DFT results

[phonons alone in r²SCAN, at 300 K] ThSnPo (No. 139): electronic mean free path ℓ at T = 300 K calculated with r²SCAN = 24.0 nm
[phonons alone in r²SCAN, at 300 K] HfAs (No. 225): electronic mean free path ℓ at T = 300 K calculated with r²SCAN = 2.4 nm
[phonons alone in r²SCAN, at 300 K] ZrTa2Tc2Os (No. 164): electronic mean free path ℓ at T = 300 K calculated with r²SCAN = 42.3 nm
[phonons alone in r²SCAN, at 300 K] Zr6OsSb2 (No. 189): electronic mean free path ℓ at T = 300 K calculated with r²SCAN = 1.4 nm
[phonons alone in r²SCAN, at 300 K] Pd4Cu3In (I4/mmm): electronic mean free path ℓ at T = 300 K calculated with r²SCAN = 39.8 nm
[phonons alone in r²SCAN, at 300 K] Ni5Al4Sn (No. 123): electronic mean free path ℓ at T = 300 K calculated with r²SCAN = 10.8 nm
[phonons alone in r²SCAN, at 300 K] PdAlO2 (No. 166): electronic mean free path ℓ at T = 300 K calculated with r²SCAN = 55.9 nm
[phonons alone in r²SCAN, at 300 K] TiAsTe (No. 71): electronic mean free path ℓ at T = 300 K calculated with r²SCAN = 22.1 nm
[phonons alone in r²SCAN, at 300 K] Mg2PdPt4Zn3 (Pmmm): electronic mean free path ℓ at T = 300 K calculated with r²SCAN = 35.6 nm
[phonons alone in r²SCAN, at 300 K] LiNiSn (P63/mmc): electronic mean free path ℓ at T = 300 K calculated with r²SCAN = 10.8 nm
[phonons alone in r²SCAN, at 300 K] Na4AlGe (No. 129): electronic mean free path ℓ at T = 300 K calculated with r²SCAN = 25.3 nm
[phonons alone in r²SCAN, at 300 K] MgRhSb (No. 216): electronic mean free path ℓ at T = 300 K calculated with r²SCAN = 7.4 nm
[phonons alone in r²SCAN, at 300 K] Sc2B2S (No. 187): electronic mean free path ℓ at T = 300 K calculated with r²SCAN = 8.9 nm
[phonons alone in r²SCAN, at 300 K] LiCaGa3 (No. 166): electronic mean free path ℓ at T = 300 K calculated with r²SCAN = 18.2 nm
[phonons alone in r²SCAN, at 300 K] LiLaBiSb (No. 129): electronic mean free path ℓ at T = 300 K calculated with r²SCAN = 11.8 nm
[phonons alone in r²SCAN, at 300 K] Lu2PS (No. 123): electronic mean free path ℓ at T = 300 K calculated with r²SCAN = 10.8 nm
[phonons alone in r²SCAN, at 300 K] BaIn2 (No. 74): electronic mean free path ℓ at T = 300 K calculated with r²SCAN = 15.1 nm
[phonons alone in r²SCAN, at 300 K] TiP-type ZrP: electronic mean free path ℓ at T = 300 K calculated with r²SCAN = 9.1 nm
[phonons alone in r²SCAN, at 300 K] Cu7Al2Sn (No. 38): electronic mean free path ℓ at T = 300 K calculated with r²SCAN = 16.2 nm
[phonons alone in r²SCAN, at 300 K] LiNi2P2 (No. 139): electronic mean free path ℓ at T = 300 K calculated with r²SCAN = 6.6 nm
[phonons alone in r²SCAN, at 300 K] BaGa3Sn (No. 107): electronic mean free path ℓ at T = 300 K calculated with r²SCAN = 11.2 nm
[phonons alone in r²SCAN, at 300 K] Sc3As2S (No. 139): electronic mean free path ℓ at T = 300 K calculated with r²SCAN = 11.4 nm
[phonons alone in r²SCAN, at 300 K] Li2ZnSi (No. 194): electronic mean free path ℓ at T = 300 K calculated with r²SCAN = 20.6 nm
[phonons alone in r²SCAN, at 300 K] RbNa2 (No. 129): electronic mean free path ℓ at T = 300 K calculated with r²SCAN = 13.6 nm
[phonons alone in r²SCAN, at 300 K] Ta2WCN2 (No. 38): electronic mean free path ℓ at T = 300 K calculated with r²SCAN = 22.1 nm
[phonons alone in r²SCAN, at 300 K] SrCu2Ga (No. 166): electronic mean free path ℓ at T = 300 K calculated with r²SCAN = 8.8 nm
[phonons alone in r²SCAN, at 300 K] BaPtSb (P-6m2): electronic mean free path ℓ at T = 300 K calculated with r²SCAN = 4.3 nm
[phonons alone in r²SCAN, at 300 K] YRh3H (No. 221): electronic mean free path ℓ at T = 300 K calculated with r²SCAN = 4.9 nm
[phonons alone in r²SCAN, at 300 K] Nb2C (P-3m1): electronic mean free path ℓ at T = 300 K calculated with r²SCAN = 13.0 nm
[phonons alone in r²SCAN, at 300 K] YThP2 (No. 123): electronic mean free path ℓ at T = 300 K calculated with r²SCAN = 12.9 nm
[phonons alone in r²SCAN, at 300 K] Cs2PtHgCd (No. 71): electronic mean free path ℓ at T = 300 K calculated with r²SCAN = 10.8 nm
[phonons alone in r²SCAN, at 300 K] La3ThAs4 (Pm-3m): electronic mean free path ℓ at T = 300 K calculated with r²SCAN = 11.8 nm